First-principles data

r²SCAN+rVV10 predicts that the reaction [C6H17N2Si]* + HfI4 → I* + [C6H17N2Si]HfI3* at a full inhibitor layer of bis(dimethylamino)dimethylsilane (bound by SiMe2(NMe2)2 → SiC6H17N2* + ½ H2; 1.9 per nm²) on bare Ru(0001) (1.57 nm² cell) (remark: an unconfirmed saddle) has a reacting Hf-N distance at the transition state of 3.41 Å, a reacting Hf-I distance at the transition state of 2.66 Å and a reacting I-Ru distance at the transition state of 4.26 Å.